Computed values

Na2YBiSe4 (sodium yttrium bismuth selenide) (P2/m); r2SCAN+SOC; V/N: 26.4 Å³ per atom